Computed values

When the metal atom (of those within 4 Å) whose 1s level changes most at interstitial H (charge +1) in a-InGaO (In:Ga = 3:1) is calculated with LAK on r²SCAN geometries (remark: such values missed their lab check; a learned potential made the glass; some sites aren't minima in HSE06; some sites include a lasting rearrangement of the glass), the absolute ⁷¹Ga C_Q (mean of 4 sites where that metal is Ga) is 17.0 MHz, the minimum magnitude of C_Q(⁷¹Ga) over 4 such Ga sites is 12.9 MHz, the largest absolute ⁷¹Ga NQCC (C_Q) across 4 sites where that atom is Ga is 20.4 MHz and the std. dev. (1σ) of abs(C_Q) for ⁷¹Ga over 4 sites where the atom is Ga is 3.9 MHz. We ran r²SCAN+rVV10 on the short-circuited RuO<sub>2</sub>(100)/Pca2_1-Hf<sub>0.5</sub>Zr<sub>0.5</sub>O<sub>2</sub>(001)/RuO<sub>2</sub>(100) heterostructure with each electrode terminated by its O plane (8 cation planes thick, ordered alloy, rutile RuO2 strained to fit the film, abrupt single-domain model, polarization counted from cubic fluorite) (remark: not checked against measurements; sensitive to spin; the film became distorted at an interface) and found that its E<sub>z</sub> in the film (+z along the out-of-plane polarization) is -9.1 MV/cm. We ran PBEsol ΔSCF on r²SCAN+rVV10 geometries on a C atom (bonded to H, N and C, and to Ru of the surface; one of 2 alike) of intact adsorbed imidazole on bare Ru(0001) surface (surface coverage 0.99 nm⁻²) (remark: its lab check passed, but had no case like this) and found that its BE(C 1s) relative to the Fermi edge with single-line experimental calibration is 285.02 eV. We ran RPBE//rev-vdW-DF2 on the BH<sub>2</sub>F/Mo(110) adsorption system (remark: the same calculation in rev-vdW-DF2 missed its lab check on binding energies) and found that its ΔG of adsorption at 200 °C and a pressure of 10 Pa, harmonic adsorbate model is -0.25 eV, its ΔG of adsorption at 300 °C and a pressure of 10 Pa, harmonic adsorbate model is 0.00 eV and its ΔG of adsorption at 400 °C and a pressure of 10 Pa, harmonic adsorbate model is 0.25 eV. When the elementary step Al(CH<sub>3</sub>)<sub>2</sub>Cl<sub>2</sub>* → Al(CH<sub>3</sub>)Cl<sub>2</sub>* + CH<sub>3</sub>* on RhAl(110) with mixed Al/Rh termination is calculated with harmonic transition-state theory on r²SCAN+rVV10//rev-vdW-DF2 (remark: the same calculation in rev-vdW-DF2 missed its lab check on barriers), the log10 k<sub>fwd</sub> (s⁻¹) at 200 °C is 11.5, the log10 k<sub>fwd</sub> (s⁻¹) at 300 °C is 11.6, the log10 k<sub>fwd</sub> (s⁻¹) at 400 °C is 11.6 and the log10 of the reverse rate constant in s⁻¹ at 300 °C, per site at unit coverages is 6.2. When a (101)-oriented surface of intermetallic ZrAl<sub>3</sub> (I4/mmm, No. 139) (outer planes as cut: Al/Zr/Al/Al at depths of 0.0/0.5/1.0/1.5 Å, axes: 4.0 × 4.0 × 17.3 Å) is calculated with RPBE//rev-vdW-DF2 (remark: not checked against measurements), the surface energy σ (at mid-range chemical potentials) is 1.54 J/m². When Si substituting for Al at the coincidence interface of Al-terminated θ-CuAl2(001) with TiN(001) (one solute atom per 0.72 nm², matched at 1:4 surface cells, rotated by 0°, TiN strained by 0.3% and 0.3%) is calculated with RPBE (remark: not checked against measurements; an idealized interface, with no sites tried inside the TiN; the solute relaxes over 1 Å off that site), the solute segregation energy to the energetically preferred site from a substitutional site in bulk CuAl<sub>2</sub> (negative if bound) is 0.05 eV. When the solution-phase reaction Sn(OH)<sub>3</sub>(OSn(OH)<sub>3</sub>) + H<sub>2</sub>SO<sub>4</sub> = Sn(OH)<sub>3</sub>(OS(O)<sub>2</sub>(OH)) + Sn(OH)<sub>4</sub> (as written, in water) (1 M undissociated species in pure water, implicit solvent only) is calculated with DLPNO-CCSD(T)/CBS//B3LYP-D4 plus ωB97M-V/SMD solvation (remark: checked against only a few measurements), the free energy of reaction ΔG<sub>r</sub> (T = 25 °C) is -19.0 kJ mol⁻¹. When a surface Al atom (bonded to 6 Ru and 3 Al, and to F and C of the adsorbate; 0.1 Å above the adsorbate-free surface's top heavy atom) beside reacted CF (split into C (on Al and Ru) and F (on Al and Ru)) on clean RuAl(110) surface (surface coverage 1.00 nm⁻²) is calculated with r²SCAN+rVV10 (remark: other products may be lower), the shortest Al–Ru bond length is 2.54 Å, the largest bond length d(Al–Ru) is 2.70 Å, the Al-Al bond length (min) is 2.96 Å, the maximum Al–Al bond length is 2.97 Å, the aluminum–fluorine bond distance to the adsorbate is 1.76 Å and the aluminum–carbon bond distance to the adsorbate is 2.36 Å. When the surface step ScI<sub>3</sub>* + AlI<sub>2</sub>* → AlI<sub>3</sub>* + ScI<sub>2</sub>* on the Al/Sc-terminated (111) face of Al<sub>3</sub>Sc is calculated with rev-vdW-DF2 (remark: the barrier may be too low, as DFT didn't follow the whole path), the Sc-I separation at the saddle point for the dissociating bond is 3.60 Å, the I-Al separation at the saddle point for the nascent bond is 2.81 Å, the magnitude of the TS imaginary frequency with the slab atoms held fixed is 28 cm^-1, the net charge on the adsorbate at the saddle point (Bader partitioning) is -0.95 e and the ZPE difference between transition state and initial state is -0.01 eV. We ran DFT (r2SCAN) on a Zn atom (bonded to 5 O at 2.00 to 2.15 Å) in a-InZnO (In:Zn = 1:3) (pristine, quenched model 4) (remark: such values missed their lab check; a learned potential made the glass) and found that its ⁶⁷Zn quadrupole coupling constant (C_Q) is 13.3 MHz and its EFG tensor asymmetry is 0.48. When intermetallic K<sub>2</sub>SnBi (Pbcm, No. 57) (structure optimized with r2SCAN, axes chosen so that b > a > c) is calculated with r²SCAN + SOC + Boltzmann transport with a constant mean free path (remark: the same calculation in r2SCAN missed its lab check; without dispersion, so weakly bound layers or chains may lie too far apart; a component's sign depends on the scattering that is assumed; so anisotropic that a polycrystal's value can lie far from the mean), the ordinary Hall coefficient R<sub>0</sub> at 295 K in a weak field parallel to a (negative for electron-like carriers) is -27.1 ×10⁻¹⁰ m³/C, the normal Hall coefficient at 295 K (low field along b, negative for n-type conduction) is 19.8 ×10⁻¹⁰ m³/C, the low-field ordinary Hall coefficient R<sub>H</sub> at 295 K for B ∥ c is -582 ×10⁻¹⁰ m³/C and the orientationally averaged weak-field ordinary Hall coefficient at 295 K is -196 ×10⁻¹⁰ m³/C. When one Br atom on free-standing monolayer h-BN with a single B vacancy is calculated with transition-state theory on HSE06-D3(BJ) on r²SCAN+rVV10 geometries (remark: not checked against measurements; the atom probably desorbs more easily than it passes; rough, by a factor of ten or more; no tunnelling), the log10 k (k in s⁻¹) for crossing the sheet's penetration barrier at 25 °C, starting from the landing site is -31.4 and the log10 k (k in s⁻¹) for crossing the sheet's penetration barrier at 400 °C, starting from the landing site is -7.2. When an O atom (of a hydroxyl; neighbours Zn at 2.12 Å (which has 4 O), In at 2.22 Å (6 O), In at 2.23 Å (5 O); H at 0.975 Å; 0.97 Å from the defect) at interstitial H (charge +1; as a hydroxyl; nearest metals In at 2.5 Å, Zn at 2.6 Å, In at 2.8 Å, In at 2.8 Å and Zn at 2.8 Å) in In-Ga-Zn oxide (amorphous, 3:1:1 metal atomic ratio) is calculated with r²SCAN with half a core hole (remark: such values missed their lab check; a learned potential made the glass; includes a lasting rearrangement of the glass), the oxygen K-edge absorption threshold shift ΔE relative to the same atom in the absence of the defect is 2.57 eV and the O K-edge XANES centroid shift (same atom, with defect minus without) is 1.56 eV. When gaseous InMe2(GeH3) is calculated with PBE0-D3(BJ), the d(In-C), centre to ligand is 2.161 Å, the d(In-Ge), centre to ligand is 2.611 Å, the central In atomic charge from intrinsic atomic orbitals is 0.82 e and the Bader charge of the central In atom is 1.03 e. When the H<sub>3</sub>PO<sub>4</sub>-promoted aqueous-phase hydrolysis of the Si-N linkage in the Si(OH)<sub>3</sub>-NHCH<sub>3</sub> cluster representing SiCN (microsolvated by 3 extra waters, 1 mol/L etchant, associative route) is calculated with B3LYP-D4/C-PCM (remark: this method missed its lab check; ωB97M-V's Si-N barriers are far below those from measured etch rates), the ΔG at 25 °C from the lower to the upper of the two points defining the ωB97M-V barrier is 31.9 kJ mol⁻¹.